Relaxed structures from a DFT study of these cases:
- a 2-atom Pd cluster on bare wurtzite ZnO(10-10)
- a single Pd adatom on bare wurtzite ZnO(10-10)
- a 3-atom Pd cluster on bare wurtzite ZnO(10-10)
- a 4-atom Pd cluster on bare wurtzite ZnO(10-10)
- a 5-atom Pd cluster on bare wurtzite ZnO(10-10)
- a 6-atom Pd cluster on bare wurtzite ZnO(10-10)

They can include metastable forms and reference structures, such as a clean host or a free molecule. Learned potentials proposed many of the starting structures, and made any amorphous part.

A slab (O64Pd5Zn64), relaxed in r2SCAN+rVV10 with the first 64 atoms held:
133
Lattice="12.9027 0 0 0 10.3924 0 0 0 27.8" pbc="T T F"
O 1.607 1.972 2
O 4.833 1.972 2
O 8.059 1.972 2
O 11.284 1.972 2
O 1.607 7.168 2
O 4.833 7.168 2
O 8.059 7.168 2
O 11.284 7.168 2
Zn 1.607 0.163 2.344
Zn 4.833 0.163 2.344
Zn 8.059 0.163 2.344
Zn 11.284 0.163 2.344
Zn 1.607 5.359 2.344
Zn 4.833 5.359 2.344
Zn 8.059 5.359 2.344
Zn 11.284 5.359 2.344
Zn 3.22 2.578 2.815
Zn 6.446 2.578 2.815
Zn 9.671 2.578 2.815
Zn 12.897 2.578 2.815
Zn 3.22 7.774 2.815
Zn 6.446 7.774 2.815
Zn 9.671 7.774 2.815
Zn 12.897 7.774 2.815
O 3.22 4.541 2.964
O 6.446 4.541 2.964
O 9.671 4.541 2.964
O 12.897 4.541 2.964
O 3.22 9.737 2.964
O 6.446 9.737 2.964
O 9.671 9.737 2.964
O 12.897 9.737 2.964
O 3.22 1.941 4.765
O 6.446 1.941 4.765
O 9.671 1.941 4.765
O 12.897 1.941 4.765
O 3.22 7.137 4.765
O 6.446 7.137 4.765
O 9.671 7.137 4.765
O 12.897 7.137 4.765
Zn 3.22 5.179 4.878
Zn 6.446 5.179 4.878
Zn 9.671 5.179 4.878
Zn 12.897 5.179 4.878
Zn 3.22 10.376 4.878
Zn 6.446 10.376 4.878
Zn 9.671 10.376 4.878
Zn 12.897 10.376 4.878
Zn 1.607 2.556 5.675
Zn 4.833 2.556 5.675
Zn 8.059 2.556 5.675
Zn 11.284 2.556 5.675
Zn 1.607 7.752 5.675
Zn 4.833 7.752 5.675
Zn 8.059 7.752 5.675
Zn 11.284 7.752 5.675
O 1.607 4.53 5.758
O 4.833 4.53 5.758
O 8.059 4.53 5.758
O 11.284 4.53 5.758
O 1.607 9.726 5.758
O 4.833 9.726 5.758
O 8.059 9.726 5.758
O 11.284 9.726 5.758
O 1.615 1.921 7.521
O 11.272 1.931 7.549
O 4.844 1.933 7.554
O 8.056 1.943 7.597
Zn 1.609 5.162 7.629
Zn 4.862 5.151 7.633
Zn 11.255 5.153 7.63
O 1.608 7.141 7.564
O 4.854 7.132 7.557
O 8.06 7.123 7.567
O 11.261 7.131 7.555
Zn 1.604 10.36 7.627
Zn 4.842 10.366 7.632
Zn 8.058 10.364 7.649
Zn 11.269 10.363 7.631
Zn 8.063 5.134 7.652
Zn 0.009 2.61 8.412
Zn 3.211 2.611 8.429
Zn 3.236 7.742 8.434
Zn 12.881 7.739 8.432
Zn 6.418 2.567 8.521
Zn 9.697 2.568 8.511
O 3.232 4.571 8.508
O 12.885 4.568 8.499
Zn 6.454 7.764 8.458
Zn 9.664 7.761 8.462
O 3.225 9.705 8.541
O 12.886 9.7 8.534
O 6.452 4.532 8.563
O 9.672 4.533 8.572
O 6.439 9.73 8.589
O 9.675 9.728 8.592
O 0.066 1.966 10.221
O 3.174 1.969 10.249
O 3.268 7.091 10.349
O 12.843 7.075 10.343
Zn 3.196 0.029 10.38
Zn 12.896 0.037 10.373
O 6.401 1.948 10.439
O 9.718 1.945 10.423
Zn 12.865 5.052 10.45
O 6.44 7.101 10.376
O 9.682 7.093 10.38
Zn 6.475 0.002 10.503
Zn 9.638 -0.001 10.507
Zn 3.257 5.066 10.463
Zn 6.426 5.096 10.521
Zn 9.71 5.089 10.534
Zn 8.062 2.733 10.999
Zn 1.601 7.708 10.962
Zn 4.844 7.896 11.013
Zn 8.062 7.898 10.982
Zn 11.278 7.891 11.017
O 1.583 9.577 11.225
Zn 4.705 2.608 11.341
Zn 11.42 2.579 11.307
Zn 1.637 2.691 11.329
O 4.833 4.486 11.338
O 1.607 4.616 11.27
O 8.065 4.554 11.331
O 8.055 9.712 11.343
O 11.302 4.47 11.365
O 4.822 9.734 11.37
O 11.29 9.726 11.378
Pd 1.603 0.576 12.769
Pd 4.095 0.665 12.872
Pd 11.989 0.659 12.887
Pd 0.189 2.906 13.415
Pd 2.777 2.575 13.865

A slab (O64Pd5Zn64), relaxed in r2SCAN+rVV10 with the first 64 atoms held:
133
Lattice="12.9027 0 0 0 10.3924 0 0 0 27.8" pbc="T T F"
O 1.607 1.972 2
O 4.833 1.972 2
O 8.059 1.972 2
O 11.284 1.972 2
O 1.607 7.168 2
O 4.833 7.168 2
O 8.059 7.168 2
O 11.284 7.168 2
Zn 1.607 0.163 2.344
Zn 4.833 0.163 2.344
Zn 8.059 0.163 2.344
Zn 11.284 0.163 2.344
Zn 1.607 5.359 2.344
Zn 4.833 5.359 2.344
Zn 8.059 5.359 2.344
Zn 11.284 5.359 2.344
Zn 3.22 2.578 2.815
Zn 6.446 2.578 2.815
Zn 9.671 2.578 2.815
Zn 12.897 2.578 2.815
Zn 3.22 7.774 2.815
Zn 6.446 7.774 2.815
Zn 9.671 7.774 2.815
Zn 12.897 7.774 2.815
O 3.22 4.541 2.964
O 6.446 4.541 2.964
O 9.671 4.541 2.964
O 12.897 4.541 2.964
O 3.22 9.737 2.964
O 6.446 9.737 2.964
O 9.671 9.737 2.964
O 12.897 9.737 2.964
O 3.22 1.941 4.765
O 6.446 1.941 4.765
O 9.671 1.941 4.765
O 12.897 1.941 4.765
O 3.22 7.137 4.765
O 6.446 7.137 4.765
O 9.671 7.137 4.765
O 12.897 7.137 4.765
Zn 3.22 5.179 4.878
Zn 6.446 5.179 4.878
Zn 9.671 5.179 4.878
Zn 12.897 5.179 4.878
Zn 3.22 10.376 4.878
Zn 6.446 10.376 4.878
Zn 9.671 10.376 4.878
Zn 12.897 10.376 4.878
Zn 1.607 2.556 5.675
Zn 4.833 2.556 5.675
Zn 8.059 2.556 5.675
Zn 11.284 2.556 5.675
Zn 1.607 7.752 5.675
Zn 4.833 7.752 5.675
Zn 8.059 7.752 5.675
Zn 11.284 7.752 5.675
O 1.607 4.53 5.758
O 4.833 4.53 5.758
O 8.059 4.53 5.758
O 11.284 4.53 5.758
O 1.607 9.726 5.758
O 4.833 9.726 5.758
O 8.059 9.726 5.758
O 11.284 9.726 5.758
O 4.828 7.118 7.521
O 1.586 1.935 7.556
O 4.833 1.945 7.562
O 8.081 1.936 7.556
O 11.283 1.926 7.566
Zn 1.597 5.168 7.632
Zn 4.835 5.166 7.627
Zn 8.072 5.168 7.631
Zn 11.283 5.17 7.649
O 1.595 7.128 7.553
O 8.072 7.127 7.55
O 11.287 7.14 7.599
Zn 1.578 10.347 7.632
Zn 8.088 10.349 7.63
Zn 4.831 10.358 7.628
Zn 11.282 10.329 7.652
Zn 3.205 2.546 8.432
Zn 6.462 2.545 8.431
Zn 3.228 7.807 8.425
Zn 6.434 7.807 8.413
Zn 9.68 2.565 8.461
Zn 12.888 2.567 8.457
O 3.216 4.508 8.54
O 6.454 4.506 8.537
Zn 0.024 7.761 8.524
Zn 9.646 7.763 8.515
O 3.208 9.766 8.506
O 6.458 9.766 8.499
O -0.001 4.533 8.588
O 9.666 4.532 8.592
O 9.673 9.729 8.57
O 12.892 9.727 8.564
O 3.27 7.166 10.242
O 6.379 7.164 10.224
O 3.177 1.892 10.346
O 6.497 1.887 10.344
O 9.664 1.898 10.379
O 12.898 1.897 10.373
Zn 3.238 5.227 10.378
Zn 6.44 5.233 10.375
O 0.048 7.145 10.442
O 9.622 7.143 10.429
Zn 6.48 10.255 10.449
Zn 9.7 5.197 10.507
Zn 12.867 5.198 10.502
Zn 0.017 10.284 10.523
Zn 3.185 10.261 10.459
Zn 9.64 10.285 10.531
Zn 4.838 2.517 10.967
Zn 1.594 2.683 11.008
Zn 8.068 2.692 11.015
Zn 11.283 2.705 10.981
Zn 11.284 7.921 11
O 4.848 4.386 11.238
O 11.284 4.519 11.34
Zn 7.92 7.784 11.32
Zn 4.813 7.897 11.319
O 1.612 9.683 11.344
O 11.281 9.743 11.332
O 4.835 9.822 11.271
O 1.615 4.52 11.36
O 8.048 4.528 11.379
Zn 1.748 7.802 11.357
O 8.045 9.673 11.356
Pd 4.822 5.789 12.77
Pd 2.326 5.838 12.863
Pd 7.336 5.848 12.883
Pd 6.227 8.069 13.456
Pd 3.573 7.842 13.743

A slab (O64Pd5Zn64), relaxed in r2SCAN+rVV10 with the first 64 atoms held:
133
Lattice="12.9027 0 0 0 10.3924 0 0 0 27.8" pbc="T T F"
O 1.607 1.972 2
O 4.833 1.972 2
O 8.059 1.972 2
O 11.284 1.972 2
O 1.607 7.168 2
O 4.833 7.168 2
O 8.059 7.168 2
O 11.284 7.168 2
Zn 1.607 0.163 2.344
Zn 4.833 0.163 2.344
Zn 8.059 0.163 2.344
Zn 11.284 0.163 2.344
Zn 1.607 5.359 2.344
Zn 4.833 5.359 2.344
Zn 8.059 5.359 2.344
Zn 11.284 5.359 2.344
Zn 3.22 2.578 2.815
Zn 6.446 2.578 2.815
Zn 9.671 2.578 2.815
Zn 12.897 2.578 2.815
Zn 3.22 7.774 2.815
Zn 6.446 7.774 2.815
Zn 9.671 7.774 2.815
Zn 12.897 7.774 2.815
O 3.22 4.541 2.964
O 6.446 4.541 2.964
O 9.671 4.541 2.964
O 12.897 4.541 2.964
O 3.22 9.737 2.964
O 6.446 9.737 2.964
O 9.671 9.737 2.964
O 12.897 9.737 2.964
O 3.22 1.941 4.765
O 6.446 1.941 4.765
O 9.671 1.941 4.765
O 12.897 1.941 4.765
O 3.22 7.137 4.765
O 6.446 7.137 4.765
O 9.671 7.137 4.765
O 12.897 7.137 4.765
Zn 3.22 5.179 4.878
Zn 6.446 5.179 4.878
Zn 9.671 5.179 4.878
Zn 12.897 5.179 4.878
Zn 3.22 10.376 4.878
Zn 6.446 10.376 4.878
Zn 9.671 10.376 4.878
Zn 12.897 10.376 4.878
Zn 1.607 2.556 5.675
Zn 4.833 2.556 5.675
Zn 8.059 2.556 5.675
Zn 11.284 2.556 5.675
Zn 1.607 7.752 5.675
Zn 4.833 7.752 5.675
Zn 8.059 7.752 5.675
Zn 11.284 7.752 5.675
O 1.607 4.53 5.758
O 4.833 4.53 5.758
O 8.059 4.53 5.758
O 11.284 4.53 5.758
O 1.607 9.726 5.758
O 4.833 9.726 5.758
O 8.059 9.726 5.758
O 11.284 9.726 5.758
O 1.623 1.929 7.549
O 8.043 1.929 7.549
O 11.287 1.922 7.519
O 4.831 1.945 7.603
Zn 1.639 5.152 7.632
Zn 8.025 5.154 7.631
Zn 11.284 5.165 7.628
O 1.629 7.133 7.558
O 4.834 7.12 7.566
O 8.037 7.134 7.558
O 11.284 7.144 7.564
Zn 1.618 10.362 7.633
Zn 8.046 10.362 7.633
Zn 11.283 10.361 7.628
Zn 4.834 5.13 7.655
Zn 4.833 10.367 7.65
Zn 9.679 2.612 8.406
Zn 12.892 2.611 8.412
Zn 0.009 7.745 8.434
Zn 9.656 7.745 8.434
Zn 3.189 2.563 8.529
Zn 6.473 2.565 8.523
O 0.006 4.571 8.504
O 9.658 4.571 8.502
Zn 3.231 7.762 8.46
Zn 6.436 7.761 8.464
O 9.665 9.706 8.543
O 12.901 9.706 8.544
O 3.224 4.53 8.57
O 6.445 4.532 8.575
O 3.216 9.729 8.592
O 6.451 9.728 8.595
O 9.734 1.97 10.22
O 12.848 1.968 10.227
O 0.036 7.091 10.345
O 9.624 7.088 10.345
Zn 9.682 0.038 10.384
Zn 12.882 0.034 10.386
O 6.5 1.949 10.437
O 3.16 1.951 10.446
Zn 9.633 5.065 10.449
O 3.222 7.092 10.376
O 6.451 7.092 10.38
Zn 3.246 0.004 10.507
Zn 6.42 0.003 10.511
Zn 0.03 5.067 10.453
Zn 3.197 5.085 10.531
Zn 6.476 5.085 10.538
Zn 4.831 2.717 11.005
Zn 11.281 7.712 10.981
Zn 1.621 7.87 11.013
Zn 4.835 7.904 10.988
Zn 8.047 7.881 11.019
Zn 8.207 2.593 11.335
Zn 11.298 2.706 11.285
O 4.835 4.54 11.336
O 11.281 4.637 11.276
O 11.277 9.585 11.257
O 4.832 9.719 11.343
Zn 1.452 2.605 11.366
O 1.596 4.49 11.356
O 8.075 4.482 11.369
O 1.599 9.707 11.367
O 8.069 9.718 11.378
Pd 11.296 0.617 12.769
Pd 0.896 0.631 12.867
Pd 8.783 0.648 12.875
Pd 9.901 2.864 13.453
Pd 12.604 2.75 13.581

A slab (O64Pd5Zn64), relaxed in r2SCAN+rVV10 with the first 64 atoms held:
133
Lattice="12.9027 0 0 0 10.3924 0 0 0 27.8" pbc="T T F"
O 1.607 1.972 2
O 4.833 1.972 2
O 8.059 1.972 2
O 11.284 1.972 2
O 1.607 7.168 2
O 4.833 7.168 2
O 8.059 7.168 2
O 11.284 7.168 2
Zn 1.607 0.163 2.344
Zn 4.833 0.163 2.344
Zn 8.059 0.163 2.344
Zn 11.284 0.163 2.344
Zn 1.607 5.359 2.344
Zn 4.833 5.359 2.344
Zn 8.059 5.359 2.344
Zn 11.284 5.359 2.344
Zn 3.22 2.578 2.815
Zn 6.446 2.578 2.815
Zn 9.671 2.578 2.815
Zn 12.897 2.578 2.815
Zn 3.22 7.774 2.815
Zn 6.446 7.774 2.815
Zn 9.671 7.774 2.815
Zn 12.897 7.774 2.815
O 3.22 4.541 2.964
O 6.446 4.541 2.964
O 9.671 4.541 2.964
O 12.897 4.541 2.964
O 3.22 9.737 2.964
O 6.446 9.737 2.964
O 9.671 9.737 2.964
O 12.897 9.737 2.964
O 3.22 1.941 4.765
O 6.446 1.941 4.765
O 9.671 1.941 4.765
O 12.897 1.941 4.765
O 3.22 7.137 4.765
O 6.446 7.137 4.765
O 9.671 7.137 4.765
O 12.897 7.137 4.765
Zn 3.22 5.179 4.878
Zn 6.446 5.179 4.878
Zn 9.671 5.179 4.878
Zn 12.897 5.179 4.878
Zn 3.22 10.376 4.878
Zn 6.446 10.376 4.878
Zn 9.671 10.376 4.878
Zn 12.897 10.376 4.878
Zn 1.607 2.556 5.675
Zn 4.833 2.556 5.675
Zn 8.059 2.556 5.675
Zn 11.284 2.556 5.675
Zn 1.607 7.752 5.675
Zn 4.833 7.752 5.675
Zn 8.059 7.752 5.675
Zn 11.284 7.752 5.675
O 1.607 4.53 5.758
O 4.833 4.53 5.758
O 8.059 4.53 5.758
O 11.284 4.53 5.758
O 1.607 9.726 5.758
O 4.833 9.726 5.758
O 8.059 9.726 5.758
O 11.284 9.726 5.758
O 4.827 7.118 7.52
O 8.073 7.127 7.549
O 1.586 1.937 7.558
O 4.833 1.948 7.566
O 8.081 1.938 7.557
O 11.282 1.926 7.567
Zn 1.597 5.167 7.634
Zn 4.835 5.164 7.629
Zn 8.072 5.167 7.633
Zn 11.283 5.17 7.65
O 1.593 7.128 7.552
O 11.287 7.141 7.602
Zn 1.575 10.348 7.633
Zn 4.831 10.362 7.628
Zn 8.092 10.351 7.631
Zn 11.281 10.327 7.655
Zn 3.205 2.549 8.436
Zn 6.463 2.548 8.436
Zn 3.225 7.809 8.419
Zn 6.434 7.809 8.406
Zn 9.68 2.565 8.467
Zn 12.886 2.567 8.461
O 3.215 4.511 8.545
O 6.455 4.509 8.541
Zn 0.025 7.761 8.531
Zn 9.646 7.764 8.519
O 3.209 9.768 8.508
O 6.459 9.767 8.5
O -0.001 4.534 8.591
O 9.667 4.532 8.597
O 9.672 9.73 8.58
O 12.892 9.727 8.571
O 3.263 7.166 10.238
O 6.378 7.166 10.219
O 3.176 1.895 10.348
O 6.499 1.888 10.346
O 9.661 1.901 10.384
O 12.897 1.901 10.377
Zn 3.239 5.229 10.388
Zn 6.44 5.237 10.383
O 0.049 7.148 10.448
O 9.622 7.145 10.431
Zn 6.483 10.256 10.447
Zn 9.7 5.198 10.513
Zn 12.868 5.202 10.505
Zn 0.016 10.285 10.531
Zn 3.184 10.262 10.46
Zn 9.636 10.286 10.542
Zn 4.839 2.509 10.977
Zn 1.594 2.681 11.017
Zn 8.066 2.695 11.027
Zn 11.281 2.704 10.993
Zn 11.285 7.92 11.008
O 4.85 4.382 11.241
O 11.286 4.519 11.344
Zn 7.916 7.78 11.317
Zn 4.805 7.894 11.299
O 11.279 9.744 11.338
O 4.837 9.825 11.276
O 1.614 4.521 11.367
O 8.049 4.532 11.386
Zn 1.755 7.803 11.369
O 1.614 9.685 11.355
O 8.039 9.671 11.377
Pd 4.819 5.792 12.767
Pd 2.322 5.832 12.871
Pd 7.337 5.857 12.886
Pd 6.235 8.109 13.407
Pd 3.587 7.864 13.704

A slab (O64Pd5Zn64), relaxed in r2SCAN+rVV10 with the first 64 atoms held:
133
Lattice="12.9027 0 0 0 10.3924 0 0 0 27.8" pbc="T T F"
O 1.607 1.972 2
O 4.833 1.972 2
O 8.059 1.972 2
O 11.284 1.972 2
O 1.607 7.168 2
O 4.833 7.168 2
O 8.059 7.168 2
O 11.284 7.168 2
Zn 1.607 0.163 2.344
Zn 4.833 0.163 2.344
Zn 8.059 0.163 2.344
Zn 11.284 0.163 2.344
Zn 1.607 5.359 2.344
Zn 4.833 5.359 2.344
Zn 8.059 5.359 2.344
Zn 11.284 5.359 2.344
Zn 3.22 2.578 2.815
Zn 6.446 2.578 2.815
Zn 9.671 2.578 2.815
Zn 12.897 2.578 2.815
Zn 3.22 7.774 2.815
Zn 6.446 7.774 2.815
Zn 9.671 7.774 2.815
Zn 12.897 7.774 2.815
O 3.22 4.541 2.964
O 6.446 4.541 2.964
O 9.671 4.541 2.964
O 12.897 4.541 2.964
O 3.22 9.737 2.964
O 6.446 9.737 2.964
O 9.671 9.737 2.964
O 12.897 9.737 2.964
O 3.22 1.941 4.765
O 6.446 1.941 4.765
O 9.671 1.941 4.765
O 12.897 1.941 4.765
O 3.22 7.137 4.765
O 6.446 7.137 4.765
O 9.671 7.137 4.765
O 12.897 7.137 4.765
Zn 3.22 5.179 4.878
Zn 6.446 5.179 4.878
Zn 9.671 5.179 4.878
Zn 12.897 5.179 4.878
Zn 3.22 10.376 4.878
Zn 6.446 10.376 4.878
Zn 9.671 10.376 4.878
Zn 12.897 10.376 4.878
Zn 1.607 2.556 5.675
Zn 4.833 2.556 5.675
Zn 8.059 2.556 5.675
Zn 11.284 2.556 5.675
Zn 1.607 7.752 5.675
Zn 4.833 7.752 5.675
Zn 8.059 7.752 5.675
Zn 11.284 7.752 5.675
O 1.607 4.53 5.758
O 4.833 4.53 5.758
O 8.059 4.53 5.758
O 11.284 4.53 5.758
O 1.607 9.726 5.758
O 4.833 9.726 5.758
O 8.059 9.726 5.758
O 11.284 9.726 5.758
O 1.613 1.921 7.529
O 11.278 1.921 7.529
O 4.83 1.933 7.561
O 8.062 1.933 7.561
Zn 4.839 5.144 7.645
Zn 8.053 5.144 7.645
Zn 1.615 5.162 7.635
Zn 11.276 5.162 7.635
O 1.608 7.134 7.564
O 4.834 7.123 7.562
O 8.057 7.123 7.562
O 11.283 7.135 7.564
Zn 1.593 10.348 7.644
Zn 11.298 10.348 7.644
Zn 4.829 10.354 7.644
Zn 8.062 10.354 7.644
Zn 3.199 2.58 8.447
Zn 9.693 2.58 8.447
Zn 12.897 2.627 8.376
Zn 3.223 7.761 8.45
Zn 6.446 7.776 8.443
Zn 6.446 2.56 8.458
Zn 12.897 7.735 8.469
Zn 9.668 7.761 8.45
O 3.218 4.543 8.555
O 6.446 4.524 8.56
O 9.674 4.543 8.555
O 12.897 4.583 8.552
O 3.21 9.72 8.558
O 6.446 9.735 8.562
O 9.681 9.72 8.558
O 12.897 9.694 8.583
O 12.897 1.946 10.171
O 3.222 1.932 10.317
O 9.67 1.933 10.317
O 6.446 1.933 10.379
O 3.213 7.112 10.368
O 6.446 7.114 10.353
O 9.678 7.112 10.368
O 12.897 7.095 10.402
Zn 12.897 0.023 10.47
Zn 3.216 5.124 10.5
Zn 6.446 5.145 10.511
Zn 9.675 5.124 10.5
Zn 12.897 5.079 10.514
Zn 3.256 10.378 10.472
Zn 6.446 10.362 10.52
Zn 9.636 10.378 10.472
Zn 4.811 2.739 10.991
Zn 8.081 2.738 10.991
Zn 1.607 7.895 11.018
Zn 4.835 7.922 10.98
Zn 8.056 7.923 10.98
Zn 11.284 7.895 11.018
Zn 1.56 2.513 11.207
Zn 11.333 2.514 11.207
O 1.623 4.509 11.349
O 11.268 4.509 11.349
O 4.832 4.553 11.335
O 8.06 4.553 11.335
O 4.829 9.732 11.33
O 8.062 9.733 11.33
O 1.626 9.733 11.35
O 11.265 9.733 11.35
Pd 1.262 0.748 13.003
Pd 11.627 0.748 13.003
Pd 1.251 3.567 13.366
Pd 11.636 3.567 13.367
Pd 12.896 1.963 14.933

A slab (O64Pd5Zn64), relaxed in PBEsol with the first 64 atoms held:
133
Lattice="12.9027 0 0 0 10.3924 0 0 0 27.8" pbc="T T F"
O 1.607 1.972 2
O 4.833 1.972 2
O 8.059 1.972 2
O 11.284 1.972 2
O 1.607 7.168 2
O 4.833 7.168 2
O 8.059 7.168 2
O 11.284 7.168 2
Zn 1.607 0.163 2.344
Zn 4.833 0.163 2.344
Zn 8.059 0.163 2.344
Zn 11.284 0.163 2.344
Zn 1.607 5.359 2.344
Zn 4.833 5.359 2.344
Zn 8.059 5.359 2.344
Zn 11.284 5.359 2.344
Zn 3.22 2.578 2.815
Zn 6.446 2.578 2.815
Zn 9.671 2.578 2.815
Zn 12.897 2.578 2.815
Zn 3.22 7.774 2.815
Zn 6.446 7.774 2.815
Zn 9.671 7.774 2.815
Zn 12.897 7.774 2.815
O 3.22 4.541 2.964
O 6.446 4.541 2.964
O 9.671 4.541 2.964
O 12.897 4.541 2.964
O 3.22 9.737 2.964
O 6.446 9.737 2.964
O 9.671 9.737 2.964
O 12.897 9.737 2.964
O 3.22 1.941 4.765
O 6.446 1.941 4.765
O 9.671 1.941 4.765
O 12.897 1.941 4.765
O 3.22 7.137 4.765
O 6.446 7.137 4.765
O 9.671 7.137 4.765
O 12.897 7.137 4.765
Zn 3.22 5.179 4.878
Zn 6.446 5.179 4.878
Zn 9.671 5.179 4.878
Zn 12.897 5.179 4.878
Zn 3.22 10.376 4.878
Zn 6.446 10.376 4.878
Zn 9.671 10.376 4.878
Zn 12.897 10.376 4.878
Zn 1.607 2.556 5.675
Zn 4.833 2.556 5.675
Zn 8.059 2.556 5.675
Zn 11.284 2.556 5.675
Zn 1.607 7.752 5.675
Zn 4.833 7.752 5.675
Zn 8.059 7.752 5.675
Zn 11.284 7.752 5.675
O 1.607 4.53 5.758
O 4.833 4.53 5.758
O 8.059 4.53 5.758
O 11.284 4.53 5.758
O 1.607 9.726 5.758
O 4.833 9.726 5.758
O 8.059 9.726 5.758
O 11.284 9.726 5.758
O 4.826 7.117 7.522
O 1.587 1.937 7.563
O 4.833 1.949 7.57
O 8.081 1.938 7.561
O 11.282 1.925 7.571
Zn 1.598 5.166 7.638
Zn 4.835 5.162 7.635
Zn 8.072 5.166 7.637
O 1.591 7.127 7.554
O 8.075 7.127 7.552
O 11.288 7.141 7.605
Zn 1.577 10.347 7.638
Zn 8.091 10.349 7.635
Zn 4.831 10.361 7.632
Zn 11.284 5.169 7.655
Zn 11.281 10.326 7.659
Zn 3.204 2.548 8.446
Zn 6.463 2.547 8.445
Zn 3.224 7.808 8.424
Zn 6.435 7.808 8.409
Zn 9.68 2.565 8.475
Zn 12.887 2.566 8.469
Zn 0.024 7.76 8.54
Zn 9.647 7.763 8.526
O 3.21 9.769 8.52
O 6.458 9.768 8.511
O 0 4.535 8.602
O 3.216 4.511 8.56
O 6.455 4.51 8.556
O 9.666 4.533 8.606
O 9.671 9.731 8.589
O 12.892 9.728 8.579
O 3.26 7.166 10.241
O 6.375 7.168 10.221
O 3.174 1.889 10.365
O 6.502 1.882 10.361
O 9.661 1.895 10.399
O 12.897 1.894 10.39
Zn 3.237 5.23 10.406
Zn 6.445 5.24 10.4
O 9.62 7.146 10.443
Zn 9.706 5.201 10.525
Zn 12.862 5.205 10.518
O 0.053 7.15 10.463
Zn 6.483 10.247 10.463
Zn 0.015 10.279 10.545
Zn 3.185 10.255 10.478
Zn 9.635 10.28 10.559
Zn 4.84 2.511 10.977
Zn 1.591 2.689 11.019
Zn 8.068 2.705 11.029
Zn 11.281 2.717 10.983
Zn 11.285 7.931 10.999
O 4.854 4.381 11.261
Zn 7.911 7.78 11.333
Zn 4.801 7.889 11.306
O 4.838 9.823 11.297
O 1.603 4.524 11.397
O 8.06 4.537 11.417
O 11.286 4.524 11.369
Zn 1.761 7.806 11.393
O 1.613 9.689 11.371
O 8.038 9.673 11.396
O 11.278 9.748 11.362
Pd 4.817 5.782 12.767
Pd 2.334 5.82 12.868
Pd 7.321 5.846 12.884
Pd 6.222 8.077 13.409
Pd 3.596 7.827 13.72

A slab (O64Pd5Zn64), relaxed in rev-vdW-DF2 with the first 64 atoms held:
133
Lattice="12.9027 0 0 0 10.3924 0 0 0 27.8" pbc="T T F"
O 1.607 1.972 2
O 4.833 1.972 2
O 8.059 1.972 2
O 11.284 1.972 2
O 1.607 7.168 2
O 4.833 7.168 2
O 8.059 7.168 2
O 11.284 7.168 2
Zn 1.607 0.163 2.344
Zn 4.833 0.163 2.344
Zn 8.059 0.163 2.344
Zn 11.284 0.163 2.344
Zn 1.607 5.359 2.344
Zn 4.833 5.359 2.344
Zn 8.059 5.359 2.344
Zn 11.284 5.359 2.344
Zn 3.22 2.578 2.815
Zn 6.446 2.578 2.815
Zn 9.671 2.578 2.815
Zn 12.897 2.578 2.815
Zn 3.22 7.774 2.815
Zn 6.446 7.774 2.815
Zn 9.671 7.774 2.815
Zn 12.897 7.774 2.815
O 3.22 4.541 2.964
O 6.446 4.541 2.964
O 9.671 4.541 2.964
O 12.897 4.541 2.964
O 3.22 9.737 2.964
O 6.446 9.737 2.964
O 9.671 9.737 2.964
O 12.897 9.737 2.964
O 3.22 1.941 4.765
O 6.446 1.941 4.765
O 9.671 1.941 4.765
O 12.897 1.941 4.765
O 3.22 7.137 4.765
O 6.446 7.137 4.765
O 9.671 7.137 4.765
O 12.897 7.137 4.765
Zn 3.22 5.179 4.878
Zn 6.446 5.179 4.878
Zn 9.671 5.179 4.878
Zn 12.897 5.179 4.878
Zn 3.22 10.376 4.878
Zn 6.446 10.376 4.878
Zn 9.671 10.376 4.878
Zn 12.897 10.376 4.878
Zn 1.607 2.556 5.675
Zn 4.833 2.556 5.675
Zn 8.059 2.556 5.675
Zn 11.284 2.556 5.675
Zn 1.607 7.752 5.675
Zn 4.833 7.752 5.675
Zn 8.059 7.752 5.675
Zn 11.284 7.752 5.675
O 1.607 4.53 5.758
O 4.833 4.53 5.758
O 8.059 4.53 5.758
O 11.284 4.53 5.758
O 1.607 9.726 5.758
O 4.833 9.726 5.758
O 8.059 9.726 5.758
O 11.284 9.726 5.758
O 4.826 7.121 7.548
O 1.587 1.938 7.583
O 4.833 1.949 7.589
O 8.08 1.939 7.582
O 11.282 1.927 7.593
O 1.594 7.13 7.579
O 8.072 7.13 7.576
O 11.288 7.143 7.627
Zn 1.597 5.158 7.663
Zn 4.835 5.154 7.658
Zn 8.072 5.157 7.662
Zn 11.283 5.162 7.679
Zn 1.577 10.337 7.661
Zn 8.091 10.34 7.658
Zn 11.281 10.317 7.684
Zn 4.83 10.351 7.655
Zn 3.206 2.537 8.502
Zn 6.462 2.536 8.501
Zn 9.679 2.552 8.532
Zn 12.887 2.554 8.527
Zn 3.225 7.788 8.497
Zn 6.434 7.788 8.481
O 3.216 4.514 8.614
O 6.454 4.512 8.609
Zn 0.024 7.748 8.596
Zn 9.647 7.751 8.583
O 9.67 9.732 8.648
O 12.893 9.729 8.638
O 3.209 9.764 8.575
O 6.458 9.764 8.566
O -0.001 4.535 8.658
O 9.667 4.533 8.662
O 3.26 7.167 10.342
O 6.378 7.167 10.32
O 3.177 1.892 10.434
O 6.499 1.886 10.431
O 9.661 1.897 10.473
O 12.896 1.896 10.463
Zn 3.238 5.22 10.479
Zn 6.442 5.229 10.473
O 0.054 7.147 10.536
O 9.619 7.143 10.516
Zn 3.184 10.246 10.546
Zn 6.482 10.24 10.53
Zn 9.705 5.187 10.599
Zn 12.863 5.191 10.591
Zn 0.015 10.27 10.622
Zn 9.637 10.272 10.636
Zn 4.839 2.489 11.122
Zn 11.281 2.694 11.132
Zn 11.285 7.911 11.145
Zn 1.594 2.659 11.162
Zn 8.065 2.677 11.172
O 4.853 4.382 11.376
Zn 4.803 7.887 11.44
O 4.838 9.836 11.408
O 1.613 4.517 11.496
O 8.049 4.532 11.518
O 11.286 4.523 11.486
Zn 1.754 7.799 11.522
Zn 7.919 7.773 11.46
O 1.616 9.695 11.487
O 8.035 9.681 11.507
O 11.279 9.746 11.481
Pd 4.815 5.775 12.922
Pd 2.303 5.809 13.024
Pd 7.35 5.839 13.041
Pd 6.242 8.111 13.567
Pd 3.577 7.852 13.879
